Within r2SCAN+rVV10, Zn2TeSe [P-4m2] is found to have a thermal pressure at 300 K (a) of 1.4 MPa/K, a thermal pressure at 300 K (b) of 1.4 MPa/K and a thermal pressure at 300 K (c) of 1.4 MPa/K.